DFT results

ωB97M-V//ωB97X-D3(BJ) predicts that the gas-phase formation of Sn(NH2NH)Cl and HCl from SnCl2 and N2H4 by protonolysis has a reaction enthalpy at 298 K of 72.1 kJ/mol, a Gibbs energy of reaction at 100 °C and 1 bar of 78.2 kJ/mol, a Gibbs energy of reaction at 200 °C and 1 bar of 79.7 kJ/mol, a Gibbs energy of reaction at 300 °C and 1 bar of 80.9 kJ/mol and a Gibbs energy of reaction at 400 °C and 1 bar of 82.0 kJ/mol.